DFT results

When the (001) facet of parkerite (Ni₃Bi₂S₂) (nonmagnetic calculation) is calculated with r2SCAN+rVV10, the electron work function is 4.50 eV.
We ran r²SCAN on Ta₄NiAl (310) in P4/mcc (nonmagnetic calculation) and found that its electron work function is 4.23 eV.
When MnGa₄ (321) in Im3̄m is calculated with r²SCAN, the electron work function is 4.30 eV.
When L10 TiGa (100) in P4/mmm is calculated with DFT-LDA, the electron work function is 4.66 eV.
We ran r²SCAN on the (221) surface of B2 TiRu in Pm-3m and found that its electron work function is 3.94 eV.
When the (100) surface of Sc3BC3 in C2/m is calculated with r²SCAN, the electron work function is 3.66 eV.
We ran r²SCAN on NbRhSi (013) in Pnma and found that its electron work function is 4.34 eV.
When NiAs-type PtBi (213̄0) in P6₃/mmc is calculated with r2SCAN+rVV10, the electron work function is 4.37 eV.